Simulation summary

[vdW-DF-cx] ordered TaSe1.25S0.75 in Cm: near-Fermi-level density of states (DOS, window half-width ≈ 0.4 eV) = 0.603 states/eV per atom
[DFT (r2SCAN)] H2MnFeO4 in Pmc2_1, -1.5% uniaxial strain along [010], other dimensions held: near-Fermi-level density of states (DOS, window half-width ≈ 0.4 eV) = 0.226 states/eV per atom, spin polarisation in the vicinity of the Fermi level = -100 %, largest on-site spin moment = 3.987 μB, E(ε) − E(0) = 1.413 meV/atom, stress along the uniaxial loading direction (positive for tension) = -2.767 GPa
[DFT (LDA)] Ti2Ta2NbVC6 in Amm2, -1.5% uniaxial strain along [001]: near-Fermi-level density of states (DOS, window half-width ≈ 0.4 eV) = 0.394 states/eV per atom
[rev-vdW-DF2] NbMo2ReS8 in P3m1, +3% biaxial strain in the (0001) plane: near-Fermi-level density of states (DOS, window half-width ≈ 0.4 eV) = 0.384 states/eV per atom, spin polarisation in the vicinity of the Fermi level = 2.87 %, E(ε) − E(0) = 22.26 meV/atom, average in-plane stress (σ_xx + σ_yy)/2 (tensile > 0) = 6.543 GPa
[DFT (LDA)] ordered Hf1.5Zr0.5N in Immm: near-Fermi-level density of states (DOS, window half-width ≈ 0.4 eV) = 0.452 states/eV per atom
[DFT (PBE)] HfMoWTiO8 in Pm: near-Fermi-level density of states (DOS, window half-width ≈ 0.4 eV) = 0.457 states/eV per atom, spin polarisation in the vicinity of the Fermi level = 20.14 %, largest on-site spin moment = 0.737 μB
[revPBE] FeCu3 in P4/mmm: near-Fermi-level density of states (DOS, window half-width ≈ 0.4 eV) = 0.954 states/eV per atom, largest on-site spin moment = 2.764 μB
[DFT (PBEsol)] ordered Ta0.25Nb0.75O2 in C2/m, at 5 GPa: near-Fermi-level density of states (DOS, window half-width ≈ 0.4 eV) = 0.437 states/eV per atom